Task: estimate the r²SCAN result for a neutral native Ca interstitial in CaYPd$_{6}$ (space group No. 187) (24-atom cell, from the pure elements) (remark: doubtful: the cell, or its vacuum, may be too small for this result).
Answer: formation energy E$_{f}$ 2.89 eV

Q: What does AM05 give for a neutral Se vacancy in Ba$_{3}$Cu$_{2}$Fe$_{2}$O$_{5}$Se$_{2}$ (space group No. 139) (28-atom cell, from the pure elements) (remark: not the ground state; doubtful: it includes the strain energy of another functional's geometry)?
A: The formation energy E$_{f}$ is 2.86 eV.

Q: What does rev-vdW-DF2 give for a neutral S vacancy (site 3 of 3) in W3MoS6Te2 (space group P-6m2) (36-atom cell, from the pure elements)?
A: The formation energy E$_{f}$ is 3.39 eV.

Task: estimate the MACE-MPA-0 (machine-learned potential) result for a neutral Al vacancy (12-fold site) in YPdAl$_{5}$ (space group No. 123) (28-atom cell, from the pure elements).
Answer: formation energy E$_{f}$ 1.99 eV

Q: What does r²SCAN give for a neutral interstitial H atom in ScPdZn$_{4}$ (space group No. 216) (24-atom cell, from the pure elements)?
A: The formation energy E$_{f}$ is 0.71 eV.

Task: estimate the SevenNet-l3i5 (machine-learned potential) result for a neutral As vacancy (4-fold site) in Al$_{3}$B$_{3}$P$_{4}$As$_{2}$ (space group No. 8) (48-atom cell, from the pure elements).
Answer: formation energy E$_{f}$ 0.74 eV

Task: estimate the r²SCAN result for a neutral Ir vacancy in CrIr$_{3}$ (space group No. 194) (24-atom cell, Ir-rich).
Answer: formation energy E$_{f}$ 2.22 eV

Task: estimate the PBEsol+D3(BJ) result for a neutral Sb-on-As antisite (site 1 of 2) in Ga$_{7}$PAs$_{2}$Sb$_{4}$ (space group No. 44) (28-atom cell, from the pure elements) (remark: doubtful: it includes the strain energy of another functional's geometry).
Answer: formation energy E$_{f}$ 0.34 eV

Task: estimate the PET-MAD-S 1.6 (machine-learned potential) result for a neutral Hf vacancy (site 2 of 2) in ordered Sc$_{1.5}$In$_{0.5}$HfN$_{3}$ (space group No. 6) (24-atom cell, from the pure elements).
Answer: formation energy E$_{f}$ 3.24 eV

Task: estimate the HSE result for a neutral Pt vacancy (site 2 of 5) in Mg3ScPt12 (space group P4/mmm) (32-atom cell, from the pure elements) (remark: doubtful: it includes the strain energy of another functional's geometry).
Answer: formation energy E$_{f}$ 2.09 eV

Task: estimate the PET-MAD-S 1.6 (machine-learned potential) result for a neutral Cu vacancy in BaCuAs (space group No. 194) (24-atom cell, from the pure elements).
Answer: formation energy E$_{f}$ 0.31 eV

Task: estimate the mBEEF result for a neutral interstitial H atom in NaMnBi (space group No. 129) (24-atom cell, from the pure elements) (remark: doubtful: it includes the strain energy of another functional's geometry).
Answer: formation energy E$_{f}$ 0.94 eV

Task: estimate the optB88-vdW result for a neutral Te vacancy (site 2 of 5) in La$_{2}$Te$_{5}$ (space group No. 63) (28-atom cell, La-rich) (remark: doubtful: it includes the strain energy of another functional's geometry).
Answer: formation energy E$_{f}$ 1.48 eV

Q: What does PET-OMat-S (machine-learned potential) give for a neutral Sn-on-Zn antisite in La$_{5}$Zn$_{2}$Sn (space group No. 140) (32-atom cell, from the pure elements)?
A: The formation energy E$_{f}$ is -1.17 eV.

Task: estimate the DFT-LDA result for a neutral N vacancy (site 3 of 8) in ordered In$_{0.125}$Al$_{0.875}$N (space group No. 6) (32-atom cell, from the pure elements) (remark: doubtful: it includes the strain energy of another functional's geometry).
Answer: formation energy E$_{f}$ 4.70 eV

Task: estimate the GGA-PBEsol result for a neutral Mg vacancy (12-fold site) in BaMg2 (space group P63/mmc) (36-atom cell, Ba-rich).
Answer: formation energy E$_{f}$ 0.72 eV